First-principles data

With r2SCAN+rVV10, we obtain for RuBi₄Br₂ in C2/m a Bader volume averaged over Ru sites of 18.5 Å^3, a Bader volume averaged over Bi sites of 31.0 Å^3 and a Bader volume averaged over Br sites of 38.4 Å^3.